Q: What does GLLB-SC give for MgPb2ZnSe4 (space group P-42m)?
A: The electron effective mass m* is 0.31 m_0.

Task: estimate the PET-MAD-S 1.6 (machine-learned potential) result for MgAgCu (space group P4/nmm) (remark: without LO-TO splitting).
Answer: highest phonon wavenumber at q = 0 (without LO–TO splitting) 259 cm-1

Task: estimate the TASK result for trigonal Th2NAsO (space group P3m1).
Answer: calculated energy gap 1.77 eV

Task: estimate the PBEsol result for tetragonal MgAs2 (space group I4122) (at 4 GPa) (remark: without LO-TO splitting).
Answer: highest phonon wavenumber at q = 0 (without LO–TO splitting) 346 cm-1

Q: What does r²SCAN give for orthorhombic Li4CuNBrCl (space group Imm2) (-1% biaxial strain in the (010) plane)?
A: The lowest zone-center optical phonon frequency (negative if imaginary) is 88.46 cm-1, the one-third of the trace of the high-frequency dielectric tensor is 4.153 and the n∞ (orientational average) is 2.038.

Q: What does r²SCAN give for triclinic Y4Al3GaO12 (space group P-1) (remark: doubtful)?
A: The electron effective mass m* is 1.64 m_0.

Task: estimate the PET-MAD-S 1.6 (machine-learned potential) result for tetragonal Zr2TiAg (space group P42/mmc).
Answer: C44 31.62 GPa, VRH Poisson's ratio 0.327, aggregate compressional wave velocity VP 4.667 km s⁻¹, isotropic aggregate VS 2.365 km s⁻¹ and Debye temperature from elastic constants 292.1 K

Task: estimate the PBEsol result for tetragonal GeSi4C5 (space group I-4).
Answer: isotropic aggregate VS 6.851 km s⁻¹ and Debye temperature from elastic constants 1021 K

Q: What does HSE06 give for tetragonal La6Zn4AlSn (space group I4/mmm)?
A: The calculated energy gap is 0.00 eV.

Q: What does LDA give for orthorhombic InAlPAs (space group Pmm2)?
A: The volume is 23.4 A^3/atom.

Q: What does PBEsol give for tetragonal W2TiAl (space group P42/mmc) (remark: without LO-TO splitting)?
A: The highest phonon wavenumber at q = 0 (without LO–TO splitting) is 350 cm-1.

Task: estimate the r²SCAN+rVV10 result for BaPb2I6 (space group R-3m).
Answer: electron effective mass m* 0.40 m_0